Simulation summary

| formula | symmetry | theory | result |
|---|---|---|---|
| BiInSeS2 | Pnma | DFT (r2SCAN) | volumetric mass density 5.92 g/cm³; energy above the lowest-energy combination of other phases 27 meV/atom; energy of cohesion 3.20 eV per atom |
| tetragonal Ga$_2$Co$_5$Fe | P4/mmm | DFT (r2SCAN) | volumetric mass density 8.85 g/cm³; energy above the lowest-energy combination of other phases -5 meV/atom; energy of cohesion 4.41 eV per atom; electronic density of states at the Fermi level N(E$_F$) 0.27 per eV per atom |
| Pb4Ti2Sb2O13 | P1 | r2SCAN+rVV10 | volumetric mass density 8.10 g/cm³; energy above the lowest-energy combination of other phases -31 meV/atom; energy of cohesion 5.18 eV per atom |
| cubic CaNaP | F$\bar{4}$3m | DFT (r2SCAN) | volumetric mass density 2.02 g/cm³; energy above the lowest-energy combination of other phases -46 meV/atom; energy of cohesion 3.18 eV per atom |